Simulation summary

crystal & space group & method & remark & undoped electrical conductivity over relaxation time at 900 K [×10¹⁸ per Ω m s] \\
\hline
O3PdSe & No. 11 & r²SCAN + SOC & The undoped crystal's own electrons and holes change the coefficient by 10 μV/K or more up to 10¹⁸ per cm³ at 900 K, and the second set's often at heavier doping and lower temperature too. Those values hang on the gap, and on giving electrons and holes the same relaxation time. r2SCAN usually makes a gap too narrow. HSE06 gives these bands a gap of 2.80 eV & 0.0031 \\
CaZnAsF & P4/nmm & r²SCAN + SOC & - & 0.0017 \\